DFT results

* Cu-for-W substitution at the (211) twin boundary in C11b WSi2, one solute atom per 0.85 nm²: r2SCAN (remark: not checked against measurements) solute segregation energy to the energetically preferred site from a substitutional site in bulk WSi2 (negative if bound) -1.02 eV